1. reaction MoCl4* + Zn* → MoCl3* + ZnCl* on Mo(110) precovered with 14.3 Zn per nm², surface cell area 1.12 nm²: r2SCAN+rVV10//rev-vdW-DF2 (remark: the same calculation in rev-vdW-DF2 missed its lab check on clean surfaces' barriers; the clean surface's value is doubtful) energy of the transition state less that on the clean surface, both relative to the gas 3.81 eV